tetragonal Zr4RhGe (space group I422, #97), antimony-on-germanium substitution (Sb(Ge)), 1 in every 4 substituted by rev-vdW-DF2 -> density of states N(E) averaged over approximately EF ± 0.4 eV 1.024 states/eV per atom
monoclinic In3Ga3As4Sb2 (space group Pm, #6), tellurium-on-arsenic substitution (Te(As)) (site 4 of 4), 1 in every 8 substituted by r²SCAN (remark: doubtful) -> energy of substitution 0.39 eV
monoclinic ordered CdS0.2Se0.4Te0.4 (010) surface (space group Cm, #8), 6.6 Å thick by HISS -> IP 6.25 eV
cubic Li3BiO4 (space group I-43m, #217) by HSE -> harmonic average of the effective mass of holes over crystal directions 2.110 mₑ
Cd2HgSe2Te (space group P3m1), S substituting for Te, 1 in 4 by LDA (remark: doubtful: it includes the strain energy of another functional's geometry) -> energy of substitution -0.41 eV
In4P3Sb (space group R3m), (11-20) surface, 4.3 Å film by SCAN+rVV10 -> theoretical E_gap 1.84 eV
rhombohedral MgNi4O8 (space group R-3m, #166), nitrogen-on-oxygen substitution (N(O)) (3-fold site), 1 in every 16 substituted by optPBE-vdW (remark: not the ground state) -> total spin magnetic moment of the cell 3 μB, largest on-site spin moment 1.443 μB
tetragonal Ti2In3 (space group P4/m, #83) by r²SCAN -> a-axis length 6.764 Å, c-axis lattice parameter 4.314 Å, density 7.407 g/cm^3, mean nearest-neighbour (NN) spacing 2.903 Å, min. internuclear distance 2.874 Å
chalcopyrite CuAlS2 (space group I-42d), Pt substituting for Al, 1 in 8 by TM (remark: doubtful: the moment doesn't fit the electron count, so bands are partly filled on this k-mesh) -> total spin magnetic moment of the cell 1.663 μB, largest on-site spin moment 0.522 μB
cubic NpTe (110) surface (space group Fm-3m, #225), 10.8 Å thick by HSE (remark: doubtful) -> density of states N(E) averaged over approximately EF ± 0.2 eV 0.538 states/eV per atom
rhombohedral Li2MnTeO6 (space group R3, #146) by SCAN+rVV10 -> theoretical largest energy gap near the Fermi level 1.812 eV, theoretical gap between the highest occupied and lowest unoccupied levels 1.812 eV
Fe13InGa2 (space group Amm2) by r²SCAN -> formation energy -0.01 eV atom⁻¹
tetragonal Mg2Ir2Si (100) surface (space group P4/mbm, #127), 12.2 Å thick by TM -> E_vac − EF 4.05 eV
monoclinic ordered Cu2Zn0.5Cd0.5GeSSe3 (space group Cm, #8) by MACE-MPA-0+D3(BJ) (machine-learned potential) -> formation energy -0.36 eV atom⁻¹
trigonal CuBi4Te7 (space group P-3m1, #164) by r²SCAN+rVV10+SOC -> density of states N(E) averaged over approximately EF ± 0.4 eV 0.427 states/eV per atom
tetragonal Ru2InSn (space group P4/mmm, #123) by r²SCAN+D3(BJ)-ATM -> density of states N(E) averaged over approximately EF ± 0.4 eV 0.477 states/eV per atom